Simulation summary

DFT-PBE run on RuFe3Pb4 [R3] finished: heat of formation = 0.52 eV per atom